Simulation summary

W<sub>2</sub>VGeSi<sub>5</sub> (100) surface (Fmm2, orthorhombic), t<sub>film</sub> = 9.0 Å by HISS → near-Fermi-level density of states (DOS, window half-width ≈ 0.2 eV) 0.411 states/eV per atom
YCaS<sub>2</sub> (110) surface (P4/mmm, tetragonal), t<sub>film</sub> = 11.0 Å by DFT (LDA) → near-Fermi-level density of states (DOS, window half-width ≈ 0.2 eV) 0.298 states/eV per atom
Pd<sub>2</sub>Ta (001) surface (I4/mmm, tetragonal), t<sub>film</sub> = 16.7 Å by DFT-r2SCAN → near-Fermi-level density of states (DOS, window half-width ≈ 0.2 eV) 0.549 states/eV per atom
AlAg<sub>2</sub> (C2/m, monoclinic) by OFR2 → near-Fermi-level density of states (DOS, window half-width ≈ 0.2 eV) 0.278 states/eV per atom